First-principles data

According to DFT-r2SCAN, neutral Ta on the vanadium site (Ta$_\text{V}$) in Ta$_{2}$VFe$_{3}$ (space group R$\bar{3}$m) (24-atom simulation cell, with respect to the elemental phases) (remark: doubtful) has a formation energy of 0.73 eV. According to OFR2, neutral Ir on the Pt site (Ir$_\text{Pt}$) (next to 2 Ir and 10 Pt) in IrPt$_{7}$ (space group Fm$\bar{3}$m) (32-atom supercell, Pt-rich conditions) (remark: doubtful: it includes the strain energy of another functional's geometry) has a formation energy of -0.23 eV. At the DFT-HSE06 level, a neutral Pd vacancy in ZrPd2 (space group I4/mmm) (27-atom cell, Pd-rich) (remark: doubtful: it includes the strain energy of another functional's geometry) shows a formation energy of 2.20 eV. According to r²SCAN+SOC, a neutral Au-site vacancy (V$_\text{Au}$) in Mg$_{4}$Sc$_{5}$Au (space group P4/mmm) (40-atom simulation cell, with respect to the elemental phases) has a formation energy of 2.73 eV.